low-density amorphous InGaZnO4 (4.75 g/cm³), Ga atom (neighbours O at 1.83, 1.88 and 1.93 Å; H at 1.53 Å; nearest metal In at 2.99 Å; 1.53 Å from the defect) at an O vacancy holding two H (charge 0; as two H on metals; the missing O was bonded to 1 In, 1 Ga and 1 Zn; nearest metals Ga at 2.0 Å, Zn at 2.2 Å, In at 2.2 Å, Ga at 3.0 Å and Zn at 3.7 Å)
functional: r2SCAN
remark: not checked against measurements; a learned potential made the glass; with the core hole its sign may differ
initial-state ΔBE(Ga 1s) vs. the Ga mean in the defect-free film: -0.08 eV
defect-induced initial-state shift in the Ga 1s binding energy of the same atom: -0.18 eV

amorphous In-Ga-Zn-O (In:Ga:Zn = 1:4:1), Ga atom (bonded to 4 O; to 5 O without the defect; 3.68 Å from the defect) at interstitial H (charge -1; as H on metal; nearest metals Ga at 1.6 Å, Ga at 2.9 Å, Ga at 3.1 Å, In at 3.2 Å and In at 3.2 Å)
functional: r2SCAN
remark: not checked against measurements; a learned potential made the glass; usually not the lowest form at this charge; includes a lasting rearrangement of the glass; without the cell's charged background, about 0.2 eV higher per unit of positive charge; with the core hole its sign may differ
initial-state ΔBE(Ga 1s) vs. the Ga mean in the defect-free film: 0.16 eV
defect-induced initial-state shift in the Ga 1s binding energy of the same atom: -0.07 eV

amorphous In-Ga-Zn oxide (In:Ga:Zn = 2:1:1), Ga atom (bonded to 4 O; 3.02 Å from the defect) at an O vacancy holding one H (charge -1; as H on metal; the missing O was bonded to 1 In, 1 Ga and 1 Zn; nearest metals Zn at 1.9 Å, In at 2.2 Å, Ga at 2.4 Å, Ga at 3.0 Å and Ga at 3.4 Å)
functional: r2SCAN
remark: not checked against measurements; a learned potential made the glass; metals trap two of the electrons, and in HSE06 such forms are almost never as stable as charge +1; includes a lasting rearrangement of the glass; without the cell's charged background, about 0.2 eV higher per unit of positive charge; with the core hole its sign may differ
initial-state ΔBE(Ga 1s) vs. the Ga mean in the defect-free film: -0.03 eV
defect-induced initial-state shift in the Ga 1s binding energy of the same atom: -0.45 eV

amorphous indium gallium oxide with an atomic In:Ga ratio of 3:1, Ga atom (bonded to 4 O; 3.34 Å from the defect) at interstitial H (charge -1; as H on metal; nearest metals In at 1.8 Å, In at 2.0 Å, Ga at 3.3 Å, Ga at 3.4 Å and Ga at 3.5 Å)
functional: r2SCAN
remark: not checked against measurements; a learned potential made the glass; usually not the lowest form at this charge; includes a lasting rearrangement of the glass; without the cell's charged background, about 0.2 eV higher per unit of positive charge; with the core hole its sign may differ
initial-state ΔBE(Ga 1s) vs. the Ga mean in the defect-free film: 0.01 eV
defect-induced initial-state shift in the Ga 1s binding energy of the same atom: 0.01 eV

amorphous form of Ga2O3, Ga atom (bonded to 5 O; 2.57 Å from the defect) at interstitial H (charge +1; as a hydroxyl; nearest metals Ga at 2.2 Å, Ga at 2.3 Å, Ga at 2.6 Å, Ga at 2.9 Å and Ga at 2.9 Å)
functional: r2SCAN
remark: not checked against measurements; a learned potential made the glass; includes a lasting rearrangement of the glass; without the cell's charged background, about 0.2 eV higher per unit of positive charge; with the core hole its sign may differ
initial-state ΔBE(Ga 1s) vs. the Ga mean in the defect-free film: 0.21 eV
defect-induced initial-state shift in the Ga 1s binding energy of the same atom: -0.01 eV

amorphous gallium zinc oxide with an atomic Ga:Zn ratio of 1:1, Ga atom (bonded to 4 O; 3.61 Å from the defect) at interstitial H (charge -1; as a hydroxyl; nearest metals Ga at 2.4 Å, Zn at 2.4 Å, Zn at 2.7 Å, Zn at 3.1 Å and Zn at 3.2 Å)
functional: r2SCAN
remark: not checked against measurements; a learned potential made the glass; metals trap two of the electrons, and in HSE06 such forms are almost never as stable as charge +1; includes a lasting rearrangement of the glass; without the cell's charged background, about 0.2 eV higher per unit of positive charge; with the core hole its sign may differ
initial-state ΔBE(Ga 1s) vs. the Ga mean in the defect-free film: 0.12 eV
defect-induced initial-state shift in the Ga 1s binding energy of the same atom: -0.06 eV

amorphous In-Ga-Zn-O (In:Ga:Zn = 1:2:1), Ga atom (bonded to 5 O; to 4 O without the defect; 2.95 Å from the defect) at interstitial H (charge -1; as a hydroxyl; nearest metals In at 2.5 Å, In at 2.6 Å, In at 2.6 Å, Ga at 2.9 Å and In at 3.0 Å)
functional: r2SCAN
remark: not checked against measurements; a learned potential made the glass; it may ionize in a larger cell; metals trap two of the electrons, and in HSE06 such forms are almost never as stable as charge +1; includes a lasting rearrangement of the glass; without the cell's charged background, about 0.2 eV higher per unit of positive charge; with the core hole its sign may differ
initial-state ΔBE(Ga 1s) vs. the Ga mean in the defect-free film: -0.27 eV
defect-induced initial-state shift in the Ga 1s binding energy of the same atom: 0.00 eV

amorphous In-Ga-Zn-O (In:Ga:Zn = 1:1:2), Ga atom (bonded to 4 O; 2.71 Å from the defect) at interstitial H (charge -1; as a hydroxyl; nearest metals Zn at 2.4 Å, Ga at 2.6 Å, Ga at 2.7 Å, Zn at 3.0 Å and Ga at 3.0 Å)
functional: r2SCAN
remark: not checked against measurements; a learned potential made the glass; metals trap two of the electrons, and in HSE06 such forms are almost never as stable as charge +1; without the cell's charged background, about 0.2 eV higher per unit of positive charge; with the core hole its sign may differ
initial-state ΔBE(Ga 1s) vs. the Ga mean in the defect-free film: -0.27 eV
defect-induced initial-state shift in the Ga 1s binding energy of the same atom: 0.09 eV

amorphous In-Ga-Zn-O (In:Ga:Zn = 1:3:2), Ga atom (bonded to 4 O; 3.70 Å from the defect) at an O vacancy holding one H (charge +1; as H on metal; the missing O was bonded to 2 In, 1 Ga and 1 Zn; nearest metals In at 2.1 Å, In at 2.2 Å, Ga at 2.2 Å, Zn at 2.6 Å and Zn at 3.6 Å)
functional: r2SCAN
remark: not checked against measurements; a learned potential made the glass; without the cell's charged background, about 0.2 eV higher per unit of positive charge; with the core hole its sign may differ
initial-state ΔBE(Ga 1s) vs. the Ga mean in the defect-free film: 0.08 eV
defect-induced initial-state shift in the Ga 1s binding energy of the same atom: 0.17 eV

amorphous In-Ga oxide (In:Ga = 1:1), Ga atom (bonded to 5 O; 3.30 Å from the defect) at interstitial H (charge -1; as H on metal; nearest metals In at 1.8 Å, Ga at 2.1 Å, In at 2.3 Å, Ga at 3.3 Å and In at 3.4 Å)
functional: r2SCAN
remark: not checked against measurements; a learned potential made the glass; usually not the lowest form at this charge; without the cell's charged background, about 0.2 eV higher per unit of positive charge; with the core hole its sign may differ
initial-state ΔBE(Ga 1s) vs. the Ga mean in the defect-free film: -0.20 eV
defect-induced initial-state shift in the Ga 1s binding energy of the same atom: -0.16 eV

amorphous In-Ga-Zn-O (In:Ga:Zn = 4:2:3), Ga atom (bonded to 4 O; 3.16 Å from the defect) at an O vacancy holding one H (charge +1; as H on metal; the missing O was bonded to 1 In, 1 Ga and 1 Zn; nearest metals Ga at 2.0 Å, Zn at 2.0 Å, In at 2.2 Å, In at 3.2 Å and In at 3.3 Å)
functional: r2SCAN
remark: not checked against measurements; a learned potential made the glass; includes a lasting rearrangement of the glass; without the cell's charged background, about 0.2 eV higher per unit of positive charge; with the core hole its sign may differ
initial-state ΔBE(Ga 1s) vs. the Ga mean in the defect-free film: -0.45 eV
defect-induced initial-state shift in the Ga 1s binding energy of the same atom: -0.11 eV

amorphous In-Ga-Zn-O (In:Ga:Zn = 4:1:1), Ga atom (bonded to 5 O; 3.75 Å from the defect) at interstitial H (charge -1; as a hydroxyl; nearest metals Zn at 2.3 Å, In at 2.5 Å, In at 2.6 Å, In at 2.6 Å and In at 2.8 Å)
functional: r2SCAN
remark: not checked against measurements; a learned potential made the glass; it may ionize in a larger cell; metals trap two of the electrons, and in HSE06 such forms are almost never as stable as charge +1; without the cell's charged background, about 0.2 eV higher per unit of positive charge; with the core hole its sign may differ
initial-state ΔBE(Ga 1s) vs. the Ga mean in the defect-free film: 0.18 eV
defect-induced initial-state shift in the Ga 1s binding energy of the same atom: -0.01 eV

amorphous In-Ga-Zn oxide (In:Ga:Zn = 10:1:1), Ga atom (bonded to 4 O; to 5 O without the defect; 2.52 Å from the defect) at an O vacancy (charge +2; the missing O was bonded to 2 In, 1 Ga and 1 Zn; nearest metals Zn at 1.9 Å, In at 2.3 Å, In at 2.5 Å, Ga at 2.5 Å and Ga at 3.6 Å)
functional: r2SCAN
remark: not checked against measurements; a learned potential made the glass; without the cell's charged background, about 0.2 eV higher per unit of positive charge; with the core hole its sign may differ
initial-state ΔBE(Ga 1s) vs. the Ga mean in the defect-free film: 0.22 eV
defect-induced initial-state shift in the Ga 1s binding energy of the same atom: 0.34 eV